DFT results

formula & system & theory & remark & ligand uptake energy (negative = exothermic) [eV] \\
\hline
bare (0001) surface of hexagonal La$_2$O$_3$ & reaction La(CH3COO)2* + CH3COOH(g) → La(CH3COO)3* + H* (on O) at a top La atom (originally bonded to 6 O), periodic surface cell, 1.20 nm² in area & rev-vdW-DF2//r2SCAN+rVV10 & not checked against measurements; a state may be metastable & -2.01 \\
HfOF$_2$ in the amorphous phase & reaction Hf* + F* + C2H6(g) → Hf(C2H5)* + HF(g) at a top Hf atom (originally bonded to 6 F), periodic surface cell, 1.39 nm² in area & ωB97M-V//r2SCAN+rVV10 & not checked against measurements; a state may be metastable; one site of one small amorphous model & 2.34 \\
(110) ZnF$_2$ surface & reaction Zn* + CH3CN(g) → Zn(CH3CN)* at a top Zn atom (originally bonded to 5 F), periodic surface cell, 1.65 nm² in area & HSE06-D3(BJ)//r2SCAN+rVV10 & not checked against measurements & -1.20 \\
($\bar{1}$11) HfF$_4$ surface & reaction Hf(OCH3)2* + F* + CH3OH(g) → Hf(OCH3)3* + HF(g) at a top Hf atom (originally bonded to 6 F), periodic surface cell, 1.78 nm² in area & HSE06-D3(BJ)//r2SCAN+rVV10 & not checked against measurements; a state may be metastable & 0.23 \\